Q: What does PBEsol ΔSCF on r2SCAN+rVV10 geometries give for a surface O atom (bonded to Ta; accepting an H bond from N; 0.4 Å below the adsorbate-free surface's top heavy atom) beside the adsorbed product of the step O-Zr(NMe2)3* + H2O → O-Zr(NMe2)2(OH)* + HNMe2 (earlier: Zr(NMe2)4 binds at O-H and loses NMe2 as HNMe2) on amorphous Ta2O5 with a surface OH density of 4.7 nm⁻² (coverage = 0.79/nm2) (remark: its lab check passed, but had no case like this; one small patch, and a learned potential made the glass; the surface is metastable, as it has a lower form; one NMe2 had taken a further hydrogen beforehand, which the equation doesn't show; the product may have lower forms)?
A: The O 1s BE (vs. E_vac of the adsorbate-free surface, one-point calibration to experiment) is 534.48 eV and the O 1s relative binding energy (substrate line set to zero) is -0.86 eV.

Q: What does LAK ΔSCF on r2SCAN geometries give for an added O atom (bonded to 3 Ti at 2.20 to 2.27 Å and 2 Zr at 2.23 to 2.34 Å; 1.4 Å outside the electrode's outer plane that the polarization points towards) at interstitial O (1.4 Å outside the electrode's outer plane that the polarization points towards) in a stack of orthorhombic Hf0.5Zr0.5O2 between TiN(111) electrodes (remark: atoms' shifts narrowly missed their lab check; one small model of the interface; the stack's own moments are left out; the oxide's binding energies are probably too high)?
A: The Fermi-level-referenced O 1s binding energy (calibrated with one measured line) is 531.32 eV.

Task: estimate the r2SCAN ΔSCF on r2SCAN+rVV10 geometries result for a surface O atom (bonded to H and 2 Hf; donating an H bond to I; 0.1 Å above the adsorbate-free surface's top heavy atom) beside reacted HI (split into I (on Hf) and H (on O)) on pristine (-111) facet of m-HfO2 (coverage = 0.76/nm2) (remark: its lab check passed, but had no case like this; other products may be lower).
Answer: O 1s BE (vs. E_vac of the adsorbate-free surface, one-point calibration to experiment) 536.86 eV, O 1s relative binding energy (substrate line set to zero) 1.37 eV, initial-state contribution to the O 1s core-level shift relative to the substrate peak 0.37 eV and O 1s final-state shift vs. the substrate line 1.00 eV

Task: estimate the r2SCAN ΔSCF on r2SCAN+rVV10 geometries result for a surface O atom (bonded to 2 Zr, and to S of the adsorbate; 0.2 Å above the adsorbate-free surface's top heavy atom) beside reacted SOCl2 (split into ClOS (on O and Zr) and Cl (on Zr)) on pristine (-111) facet of m-ZrO2 (coverage = 0.75/nm2) (remark: its lab check passed, but had no case like this; other products may be lower).
Answer: O 1s BE (vs. E_vac of the adsorbate-free surface, one-point calibration to experiment) 537.76 eV, O 1s relative binding energy (substrate line set to zero) 2.61 eV, initial-state contribution to the O 1s core-level shift relative to the substrate peak 1.91 eV and O 1s final-state shift vs. the substrate line 0.70 eV